Computed values

DFT-LDA gives LiRuBi2O6 in R3 (remark: not the ground state) a magnetic moment of 0.12 μB/atom.
DFT (PBEsol) predicts that SrY2F8 in C2/m has a mean electronic relative permittivity of 2.569 and a long-wavelength refractive index (mean over directions) of 1.603.
r2SCAN meta-GGA gives NaAlTe2 in R-3m a formation energy of -0.75 eV/atom.
HSE12 gives HfCoCuAl in Pmm2 a density of states within about 0.2 eV of the Fermi level of 0.432 states/eV per atom and a mean Fermi velocity of 5.209 10⁵ m/s.
HSE06 hybrid DFT predicts that CaAg2S2 in P-3m1 has a calculated smallest direct gap of 1.892 eV.
r2SCAN meta-GGA predicts that PbSnSSe in P2/m (-1.5% uniaxial strain along [100], other dimensions held) has an energy relative to the unstrained cell of 1.719 meV/atom and a uniaxial stress, positive in tension of -1.393 GPa.
r2SCAN meta-GGA gives ZnHfN2 in I-42d (+0.8% biaxial strain in the (001) plane) a lattice constant a of 4.739 Å, a lattice constant c of 9.632 Å, a density of 8.349 g/cm³, a mean distance to the nearest neighbour of 2.058 Å, a shortest distance from Hf to its first shell of neighbours of 2.052 Å and a longest distance from Hf to its first shell of neighbours of 2.052 Å.
PET-OMAD-S (machine-learned potential) gives ZnAlSbS in R3m a volume of 24.2 Å³/atom.
HSE06+D3 predicts that HOF in P212121 (pressure: 3 GPa) has a calculated smallest direct gap of 6.439 eV.
r2SCAN meta-GGA gives PtNi in R-3m a volume of 13.4 Å³/atom.
r2SCAN meta-GGA predicts that LiRuO3 in P21/m has a lattice constant a of 5.410 Å, a lattice constant b of 3.009 Å, a lattice constant c of 7.126 Å, a density of 4.499 g/cm³, a mean distance to the nearest neighbour of 1.877 Å and a β of the conventional cell of 96.90 °.
PBEsol+SOC predicts that MoIrCuAl3 in P2/m has a calculated band gap of 0.00 eV.